{"formula": "HfSnS4", "sg": "P-3m1", "case": "+1.6% uniaxial strain along [11-20]", "xc": "optB88-vdW", "theoretical band gap [eV]": 1.0}